Simulation summary

compound  case  method  remark  quadrupole coupling C_Q of ¹⁷O [MHz]
a-InGaZnO4 cooled at a rate of 270 × 10¹² K/s  O atom (bonded to 1 In, 1 Ga and 1 Zn at 1.80 to 2.18 Å), quenched structure 2, no defects  r2SCAN with semicore states  such values missed their lab check; a learned potential made the glass  4.77